According to r2SCAN ΔSCF on r2SCAN+rVV10 geometries, a surface Al atom (bonded to F and 4 O, and to Br of the adsorbate; 1.8 Å below the adsorbate-free surface's top heavy atom) beside intact adsorbed HBr on a-Al₂O₃ with F coverage of 7.2 nm⁻² (adsorbed at a surface density of 0.90 × 10¹⁴ per cm²) (remark: its lab check passed, but had no case like this; one small patch, and a learned potential made the glass; the surface is metastable, as it has a lower form; its calibration, in a metal, may not carry over; a bond of the surface opens) has a core-level Al 2p3/2 binding energy (from the vacuum level of the adsorbate-free surface, calibrated to one measured line) of 81.84 eV.